Calculated properties

[PBEsol] Rh2MnMg [P4/mmm, #123]: electronic DOS in a window of about ±0.4 eV centered on the Fermi energy = 0.651 states/eV per atom, maximum local spin moment = 3.389 μ_B
[r²SCAN] Pt2NiCu3 [C2/m], (100) surface, 15.6 Å film: electronic DOS in a window of about ±0.2 eV centered on the Fermi energy = 0.620 states/eV per atom
[PBEsol] Pd3Se2 [R32]: electronic DOS in a window of about ±0.4 eV centered on the Fermi energy = 0.361 states/eV per atom
[SCAN] MoTaC2 [P3, #143], substitutional Zr on the Ta site (ZrTa) (site 1 of 3), substituted fraction x = 1/9: electronic DOS in a window of about ±0.4 eV centered on the Fermi energy = 0.299 states/eV per atom